Q: What does r2SCAN+rVV10 give for trigonal Ho2O2S (holmium oxysulfide) in P-3m1, no. 164?
A: The largest longitudinal-mode acousto-optic figure of merit is 1.52 10⁻¹⁵ s³/kg, the largest Brillouin scattering figure of merit n⁷p²/ρv is 100.9 10⁻⁹ m² s/kg, the pressure coefficient of the mean refractive index is 2.10 10⁻³ per GPa and the maximum stress-optic coefficient is 5.27 per TPa.

Task: estimate the r2SCAN+rVV10 result for 4H-zinc(II) sulfide in P63mc, no. 186.
Answer: largest longitudinal-mode acousto-optic figure of merit 1.60 10⁻¹⁵ s³/kg, largest Brillouin scattering figure of merit n⁷p²/ρv 69.2 10⁻⁹ m² s/kg, pressure coefficient of the mean refractive index 0.81 10⁻³ per GPa and maximum stress-optic coefficient 13.8 per TPa

Q: What does r2SCAN+rVV10 give for tetragonal AgIn5Se4S4 in P-42m, no. 111?
A: The largest longitudinal-mode acousto-optic figure of merit is 61.86 10⁻¹⁵ s³/kg, the largest Brillouin scattering figure of merit n⁷p²/ρv is 1264 10⁻⁹ m² s/kg, the pressure coefficient of the mean refractive index is 31.30 10⁻³ per GPa and the maximum stress-optic coefficient is 45.84 per TPa.

Q: What does r2SCAN give for monoclinic Hf3SnO8 in P2, no. 3?
A: The largest longitudinal-mode acousto-optic figure of merit is 1.69 10⁻¹⁵ s³/kg, the largest Brillouin scattering figure of merit n⁷p²/ρv is 11.6 10⁻⁹ m² s/kg, the pressure coefficient of the mean refractive index is -0.26 10⁻³ per GPa and the maximum stress-optic coefficient is 9.80 per TPa.

Q: What does r2SCAN+rVV10 give for monoclinic Ga6SnTe10 in C2, no. 5?
A: The largest longitudinal-mode acousto-optic figure of merit is 504.76 10⁻¹⁵ s³/kg, the largest Brillouin scattering figure of merit n⁷p²/ρv is 6183 10⁻⁹ m² s/kg, the pressure coefficient of the mean refractive index is 115.62 10⁻³ per GPa and the maximum stress-optic coefficient is 56.98 per TPa.

Task: estimate the r2SCAN+rVV10 result for tetragonal PbZrO4 in P-421m, no. 113.
Answer: largest longitudinal-mode acousto-optic figure of merit 2.87 10⁻¹⁵ s³/kg, largest Brillouin scattering figure of merit n⁷p²/ρv 256.4 10⁻⁹ m² s/kg, pressure coefficient of the mean refractive index -1.46 10⁻³ per GPa and maximum stress-optic coefficient 3.15 per TPa

Task: estimate the r2SCAN+rVV10 result for rhombohedral Sc6MoO12 in R-3, no. 148.
Answer: largest longitudinal-mode acousto-optic figure of merit 0.52 10⁻¹⁵ s³/kg, largest Brillouin scattering figure of merit n⁷p²/ρv 75.0 10⁻⁹ m² s/kg, pressure coefficient of the mean refractive index 0.83 10⁻³ per GPa and maximum stress-optic coefficient 5.64 per TPa

Task: estimate the r2SCAN+rVV10 result for monoclinic AgZnGaTe3 in Cm, no. 8.
Answer: largest longitudinal-mode acousto-optic figure of merit 95.54 10⁻¹⁵ s³/kg, largest Brillouin scattering figure of merit n⁷p²/ρv 431 10⁻⁹ m² s/kg, pressure coefficient of the mean refractive index -14.09 10⁻³ per GPa and maximum stress-optic coefficient 44.9 per TPa

Task: estimate the r2SCAN+rVV10 result for zircon-type YAsO4 in I41/amd.
Answer: largest longitudinal-mode acousto-optic figure of merit 1.13 10⁻¹⁵ s³/kg, largest Brillouin scattering figure of merit n⁷p²/ρv 72.0 10⁻⁹ m² s/kg, pressure coefficient of the mean refractive index 0.98 10⁻³ per GPa and maximum stress-optic coefficient 12.43 per TPa

Task: estimate the r2SCAN result for monoclinic Sr2GeO4 (strontium orthogermanate) in P21/c, no. 14.
Answer: largest longitudinal-mode acousto-optic figure of merit 1.11 10⁻¹⁵ s³/kg, largest Brillouin scattering figure of merit n⁷p²/ρv 54.3 10⁻⁹ m² s/kg, pressure coefficient of the mean refractive index 2.87 10⁻³ per GPa and maximum stress-optic coefficient 4.74 per TPa

Task: estimate the r2SCAN+rVV10 result for Ga2Si2O7 in P21/c.
Answer: largest longitudinal-mode acousto-optic figure of merit 0.96 10⁻¹⁵ s³/kg, largest Brillouin scattering figure of merit n⁷p²/ρv 62.1 10⁻⁹ m² s/kg, pressure coefficient of the mean refractive index 1.50 10⁻³ per GPa and maximum stress-optic coefficient 4.30 per TPa

Q: What does r2SCAN+rVV10 give for triclinic CdGe2O5 in P-1, no. 2?
A: The largest longitudinal-mode acousto-optic figure of merit is 1.38 10⁻¹⁵ s³/kg, the largest Brillouin scattering figure of merit n⁷p²/ρv is 43.5 10⁻⁹ m² s/kg, the pressure coefficient of the mean refractive index is -0.96 10⁻³ per GPa and the maximum stress-optic coefficient is 5.99 per TPa.

Q: What does r2SCAN+rVV10 give for rhombohedral In6WO12 in R-3, no. 148?
A: The largest longitudinal-mode acousto-optic figure of merit is 1.15 10⁻¹⁵ s³/kg, the largest Brillouin scattering figure of merit n⁷p²/ρv is 71.7 10⁻⁹ m² s/kg, the pressure coefficient of the mean refractive index is -2.47 10⁻³ per GPa and the maximum stress-optic coefficient is 5.90 per TPa.

Q: What does r2SCAN+rVV10 give for triclinic Ca4ZrN4 in P-1, no. 2?
A: The largest longitudinal-mode acousto-optic figure of merit is 1.94 10⁻¹⁵ s³/kg, the largest Brillouin scattering figure of merit n⁷p²/ρv is 100 10⁻⁹ m² s/kg, the pressure coefficient of the mean refractive index is 1.76 10⁻³ per GPa and the maximum stress-optic coefficient is 17.02 per TPa.

Q: What does r2SCAN+rVV10 give for monoclinic BiScO4 in P2/c, no. 13?
A: The largest longitudinal-mode acousto-optic figure of merit is 8.24 10⁻¹⁵ s³/kg, the largest Brillouin scattering figure of merit n⁷p²/ρv is 339.6 10⁻⁹ m² s/kg, the pressure coefficient of the mean refractive index is -4.73 10⁻³ per GPa and the maximum stress-optic coefficient is 9.60 per TPa.

Task: estimate the r2SCAN+rVV10 result for monoclinic Zn2Si2AsP3 in C2, no. 5.
Answer: largest longitudinal-mode acousto-optic figure of merit 14.08 10⁻¹⁵ s³/kg, largest Brillouin scattering figure of merit n⁷p²/ρv 113 10⁻⁹ m² s/kg, pressure coefficient of the mean refractive index -3.06 10⁻³ per GPa and maximum stress-optic coefficient 25.85 per TPa